Simulation summary

a-InGaZnO4 (low density, 4.75 g/cc), Zn atom (bonded to 4 O at 1.94 to 2.12 Å), melt-quench model no. 5, without defects | r2SCAN with semicore states (remark: such values missed their lab check; a learned potential made the glass) | ⁶⁷Zn NMR quadrupolar coupling parameter C_Q 25.1 MHz